Computed values

[PBE0-D3(BJ)//ωB97X-D3(BJ)] gaseous BBr2(SH), name: dibromo(sulfanyl)borane (remark: not checked against measurements): vertical ionization energy = 10.17 eV, adiabatic ionization energy = 9.88 eV, adiabatic electron affinity = 0.61 eV, anion vertical detachment energy = 1.94 eV